Simulation summary

PbSiSb$_2$ [R3m], 1 GPa by rev-vdW-DF2 (remark: doubtful: the k-mesh, or the interpolation on it, may be too coarse) -> density of states within about 0.2 eV of the Fermi level 0.384 states/eV per atom
PbSiGe$_2$ [P-4m2], uniaxial strain ∥ [110]: +1%, transverse dimensions constant by AM05 (remark: doubtful) -> density of states within about 0.2 eV of the Fermi level 0.097 states/eV per atom
fluorite-type CoSi2 [Fm-3m], +4.5% shear strain between [001] and [110] by PBEsol -> density of states within about 0.2 eV of the Fermi level 0.358 states/eV per atom, mean Fermi velocity 7.121 10⁵ m/s
PtSeTe [P3m1], -1.2% uniaxial deformation along [11-20] by PBE -> density of states within about 0.2 eV of the Fermi level 0.305 states/eV per atom, energy relative to the unstrained cell 1.127 meV/atom, uniaxial stress, positive in tension -1.231 GPa
AlCuNb$_2$ [Pmmm], ε$_{biax}$ = +2% in the (001) plane by WC -> density of states within about 0.2 eV of the Fermi level 0.687 states/eV per atom, mean Fermi velocity 3.705 10⁵ m/s, mean in-plane stress, positive in tension 4.308 GPa
Ru$_2$CaSrO$_6$ [I-42m] by LAK -> density of states within about 0.2 eV of the Fermi level 0.260 states/eV per atom, spin polarisation near the Fermi level -99.40 %, largest spin moment on one atom 1.401 μB
ordered InP$_{0.5}$Sb$_{0.5}$ [P3m1], ε$_{biax}$ = -3.6% in the (10-10) plane by PBEsol -> density of states within about 0.2 eV of the Fermi level 0.054 states/eV per atom, energy relative to the unstrained cell 24.98 meV/atom, mean in-plane stress, positive in tension -3.586 GPa
tetragonal HfRu2Si2Sr [#99] by PBE -> density of states within about 0.2 eV of the Fermi level 0.680 states/eV per atom
BiAuH$_4$ [Cmmm], 4.5 GPa by PBE+D3(BJ) (remark: doubtful: the k-mesh, or the interpolation on it, may be too coarse) -> density of states within about 0.2 eV of the Fermi level 0.210 states/eV per atom
ZrS [P6$_3$/mmc] by PBE -> density of states within about 0.2 eV of the Fermi level 0.418 states/eV per atom
AuPd$_2$ [Immm], +2.25% [100]/[010] shear strain by LDA -> density of states within about 0.2 eV of the Fermi level 1.325 states/eV per atom
α-Zr [P6$_3$/mmc], +3% biaxial strain parallel to (10-10), zero out-of-plane strain by PBE -> density of states within about 0.2 eV of the Fermi level 1.095 states/eV per atom, energy relative to the unstrained cell 24.74 meV/atom, mean in-plane stress, positive in tension 5.970 GPa
InNiCo [P3m1] by PBEsol -> density of states within about 0.2 eV of the Fermi level 1.025 states/eV per atom, spin polarisation near the Fermi level -46.66 %, largest spin moment on one atom 1.044 μB
In$_2$STe$_2$, free-standing 2D crystal by PBE -> density of states within about 0.2 eV of the Fermi level 0.293 states/eV per atom
SnSiGe2 [Fmm2], +2% biaxial strain in the (001) plane by optB88-vdW -> density of states within about 0.2 eV of the Fermi level 0.077 states/eV per atom, energy relative to the unstrained cell 6.321 meV/atom, mean in-plane stress, positive in tension 1.707 GPa
AlB$_3$N$_3$Sb [Pmm2] by PBE+D3(BJ) -> density of states within about 0.2 eV of the Fermi level 0.110 states/eV per atom